Simulation summary

| Compound | Space group | System | Functional | Remark | EA [eV] | experimental value |
|---|---|---|---|---|---|---|
| trigonal Te | P3121 | (0001) surface, 6.0 Å film | r2SCAN meta-GGA | - | 5.35 | Te (P3121): electron affinity = 4.6 eV |
| α-bismuth sesquioxide(010) | - | 16.2 Å thick | PBE+D4 | - | 2.90 | - |
| SnGeS2Se2 | Pm, #6 | two-dimensional structure, 3-layer slab | PBE0@PBE | doubtful | 4.97 | - |
| GeSb2Se2Te2 | R3m, #160 | two-dimensional structure, 2-layer slab | rev-vdW-DF2 | doubtful | 5.23 | - |
| aluminium nitride(110) | F-43m, #216 | 4.6 Å thick | HSE06@PBE | - | 3.24 | AlN (P63mc): electron affinity = 1.9 eV |
| AlBSb2(11-20) | R3m, #160 | 8.0 Å thick | r²SCAN+rVV10 | - | 4.40 | - |
| ordered AlSe0.5S0.5 | - | Cd substituting for Al (Cd(Al)) (next to 1 Al and 3 S) in a sheet, doped with 4.17% cadmium | GGA-PBEsol | doubtful | 5.59 | - |
| indium monoarsenide | - | film, in (110) orientation,, around 11 Å in thickness | GGA-PBE | - | 4.16 | - |